First-principles data

a-Si3N4 with 4.3 NH2/nm² and 4.3 NH/nm², etch step (*N)3Si(NH2) + HF(g) + NH3(g) → (*N)2SiF(NH2) + *NH + NH3(g) (HF breaking the Si-N back bond, with NH3 as the proton's relay), at the Si that starts bonded to N at 1.72, N at 1.75, N at 1.77 and N at 1.77 Å, whose 1.77 Å bond breaks, 1.16 nm² cell
functional: HSE06-D3(BJ)//r2SCAN+rVV10
remark: one patch of a glass that a learned potential made; one site of one small amorphous model; the surface is metastable, as it has a lower form
calculated thin-slab bandgap (before the etch step, surface states included): 4.34 eV
E_HOMO − E_vac of the slab before reaction: -5.17 eV
E_LUMO − E_vac of the slab before reaction: -0.83 eV